Computed values

Within HSE06, the Ga₃NiMg₂(010) surface in #63 (t_film = 12.7 Å) (remark: doubtful: it includes the strain energy of another functional's geometry) is found to have a γ_surf of 1.13 J/m2. Within HSE06, the La₂RbCsO₄(112̄0) surface in #187 (t_film = 9.3 Å) is found to have a γ_surf of 0.63 J/m2. Within HSEsol, the Pb₈Te(001) surface in #139 (t_film = 5.0 Å) (remark: doubtful: it includes the strain energy of another functional's geometry) is found to have a γ_surf of 0.26 J/m2. Within SevenNet-0 (machine-learned potential), the AlIn₂Zr₃(110) surface in #123 (t_film = 8.7 Å) is found to have a γ_surf of 1.39 J/m2. Within PBEsol, the Cr₂FeSe₄(010) surface in #12 (t_film = 9.0 Å) is found to have a γ_surf of 0.85 J/m2. Within HISS, the In₂Ag₃Au₃(112̄0) surface in #156 (t_film = 7.4 Å) (remark: doubtful: it includes the strain energy of another functional's geometry) is found to have a γ_surf of 0.62 J/m2. The (010) facet of strontium disulfide (SrS₂) in #15 (t_film = 4.5 Å) was studied in HSE06, where its γ_surf equals 0.60 J/m2. the Al₅P₄Sb(010) surface in #8 (t_film = 7.9 Å) was studied in r2SCAN, where its γ_surf equals 0.87 J/m2. Within PBEsol, the NbSrNO₂(100) surface in #108 (t_film = 5.5 Å) is found to have a γ_surf of 1.06 J/m2. Within PBEsol, the (100) surface of Ca3Ag2Zn in Cmmm (7.7 Å film) is found to have a γ_surf of 0.71 J/m2. Within HSE06, the In₂AgSbTe₂(100) surface in #36 (t_film = 13.7 Å) is found to have a γ_surf of 0.19 J/m2. Within PBEsol, the Hg₃MgTe₄(112̄0) surface in #160 (t_film = 4.6 Å) is found to have a γ_surf of 0.18 J/m2.